DFT results

MACE-MPA-0 (machine-learned potential) predicts that SnCo$_{2}$Rh (P4/mmm, #123) has a bulk modulus of 166 GPa.
HSE06 hybrid DFT gives YPtPdIn (F-43m) a bulk modulus of 120 GPa.
GGA-PBEsol gives Ru$_{2}$Ta$_{2}$CN$_{3}$ (Pmm2, #25) a bulk modulus of 338 GPa.
PET-OMAD-S (machine-learned potential) gives Al$_{7}$Zr$_{4}$B (P-6m2, #187) a bulk modulus of 106 GPa.
GGA-PBEsol gives Ga$_{5}$ZnMg$_{2}$ (Cmmm, #65) a bulk modulus of 58 GPa.
GGA-PBEsol predicts that HfTiMnCo (P4mm) has a bulk modulus of 188 GPa.
GGA-PBEsol predicts that Cu$_{2}$AuLa$_{3}$ (P4/mmm, #123) has a bulk modulus of 64 GPa.
PET-OMat-S (machine-learned potential) gives AgCuMo$_{6}$ (Pm-3, #200) a bulk modulus of 198 GPa.